Simulation summary

At the r²SCAN+rVV10 level, the (110) surface of AlBe2CuTe4 in No. 31 shows a specific surface energy of 0.4 J/m2. According to r2SCAN, the (20-1) surface of BaNd2Ir2H12Te in C2/m has a specific surface energy of 0.4 J/m2.